Calculated properties

[r2SCAN+rVV10] Bi₂SnTe₄ in R3̄m: ε_s = 125.7